Sc6Sn2N (Fm-3m, No. 225) | PET-OMAD-S (machine-learned potential) (remark: without LO-TO splitting) | highest zone-center phonon frequency 455 cm-1
HgInNO (Pmc2_1, No. 26) | DFT-r2SCAN (remark: without LO-TO splitting) | highest zone-center phonon frequency 561 cm-1
NbTi2SiC4 (P3m1) | MACE-MPA-0 (machine-learned potential) (remark: without LO-TO splitting) | highest zone-center phonon frequency 562 cm-1
Li2AgAuSnS4 (I222, No. 23) | DFT-r2SCAN (remark: without LO-TO splitting) | highest zone-center phonon frequency 345 cm-1
ZrMn2 (I4/mmm, No. 139) | PET-OMat-S (machine-learned potential) (remark: without LO-TO splitting) | highest zone-center phonon frequency 259 cm-1
Sr2Mg2SiGe (P4mm, No. 99), ε = -2.25% along [110], all other strain components zero | DFT-HSE06 (remark: without LO-TO splitting) | highest zone-center phonon frequency 306 cm-1
RbPBr6 (C2/m) | DFT (LDA) (remark: doubtful: it relaxed to a cell whose proportions differ from the given one's by over 8%; without LO-TO splitting) | highest zone-center phonon frequency 342 cm-1
LiSc2TaO6 (R3, No. 146), (0001) in-plane biaxial strain of +0.75% | DFT-PBEsol (remark: without LO-TO splitting) | highest zone-center phonon frequency 728 cm-1
MoPt2-type VNi2, uniaxially strained by +3% along [001] | DFT-r2SCAN (remark: without LO-TO splitting) | highest zone-center phonon frequency 275 cm-1
alpha-Ti (P63/mmc), -0.5% uniaxial strain along [11-20] | DFT (LDA) (remark: without LO-TO splitting) | highest zone-center phonon frequency 209 cm-1
ScInAl2N4 (P-4m2), at 5 GPa | DFT-r2SCAN (remark: without LO-TO splitting) | highest zone-center phonon frequency 780 cm-1
Li2TeIBr5 (Cm), -1% uniaxial strain along [100] | rVV10 (remark: without LO-TO splitting) | highest zone-center phonon frequency 261 cm-1
Mg5STe4 (I-4m2, No. 119) | PET-OMAD-S (machine-learned potential) (remark: without LO-TO splitting) | highest zone-center phonon frequency 301 cm-1
CrNi2 (P6_3/mmc, No. 194) | SevenNet-l3i5 (machine-learned potential) (remark: without LO-TO splitting) | highest zone-center phonon frequency 343 cm-1
MgCd3Te4 (P3m1), -1% uniaxial strain along [1-100] | DFT-PBEsol (remark: without LO-TO splitting) | highest zone-center phonon frequency 257 cm-1
Sc3Ni2Zn (P4/mmm), -2.4% biaxial strain in the (100) plane | DFT-PBEsol (remark: without LO-TO splitting) | highest zone-center phonon frequency 285 cm-1